{"compound": "Sc₃Al₅O₁₂", "space_group": "Ia3̄d", "method": "r²SCAN", "incompressibility [GPa]": 194}